According to SCAN, PtMo3Te8 (space group #25) has a N(E) within ~0.4 eV of EF of 0.363 states/eV per atom.

At the PBE+D2 level, iron(II) chloride (space group #12) (lattice fixed to that of MnCl2) (remark: doubtful) shows a N(E) within ~0.4 eV of EF of 0.954 states/eV per atom.

According to DFT (LDA), TaW2MoS8 (space group Pmm2) (-3% uniaxial strain along [100], other dimensions held) has a N(E) within ~0.4 eV of EF of 0.278 states/eV per atom, a strain energy of 12.78 meV/atom and a σ_uniaxial (tensile > 0) of -8.405 GPa.

According to LAK, trimolybdenum phosphide (space group #121) has a N(E) within ~0.4 eV of EF of 0.649 states/eV per atom.

According to DFT-PBEsol, Pb2SnNb3O9 (space group #164) (uniaxially strained by -1% along [11-20]) has a N(E) within ~0.4 eV of EF of 0.357 states/eV per atom, a strain energy of 0.177 meV/atom and a σ_uniaxial (tensile > 0) of -0.354 GPa.

At the LAK level, TiSn3Te8 (space group #166) shows a N(E) within ~0.4 eV of EF of 0.612 states/eV per atom.

According to DFT-PBE, InLiO (space group #12) (pressurized to 2 GPa) has a N(E) within ~0.4 eV of EF of 0.134 states/eV per atom.

At the DFT-PBE level, RuCo3Si8 (space group #65) (pressurized to 2.5 GPa) shows a N(E) within ~0.4 eV of EF of 0.409 states/eV per atom.

At the LAK level, Ti3NiSi8 (space group Pm-3m) shows a N(E) within ~0.4 eV of EF of 0.574 states/eV per atom.

At the r2SCAN+rVV10 level, VSn3S8 (space group P2/m) shows a N(E) within ~0.4 eV of EF of 0.270 states/eV per atom, a spin polarization P close to the Fermi level of 66.12 % and a largest on-site spin moment of 1.165 μ_B.

At the DFT (LDA) level, Sn2Si4C3Ge3 (space group P3m1) (at 4 GPa) shows a N(E) within ~0.4 eV of EF of 0.271 states/eV per atom.

According to DFT-r2SCAN, LaFe4P12 (space group #204) (remark: doubtful) has a N(E) within ~0.4 eV of EF of 0.296 states/eV per atom.